1. As on Si's site near the interface of SiO2 on Si3N4, 1.1 Å into the amorphous SiO2 from interface 2, at a site bonded to 1 N + 3 O: HISS (remark: one site in one model; shallow levels aren't counted) stable charge with the Fermi level at the VBM of amorphous Si3N4 1 e, stable charge with the Fermi level at the CBM of amorphous Si3N4 -1 e